First-principles data

| Formula | Case | Theory | Change Δp in the outward component of the cell's electric dipole moment from the starting surface to the activated complex [e Å] | Hirshfeld charge on the reacting C atom at the transition state [e] | Change in surface-normal dipole per cell with products adsorbed vs. the pre-reaction surface (outward positive) [e Å] |
|---|---|---|---|---|---|
| H/Si(110) at a coverage of one H on every top-layer Si atom | etch step (*Si)(*SiH)2SiH + CF2(g) → (*SiH)2SiH-CF2-*Si (CF2 inserting into the Si-Si back bond), supercell cross-section 1.25 nm² | r2SCAN+rVV10 | 0.02 | 0.12 | -0.08 |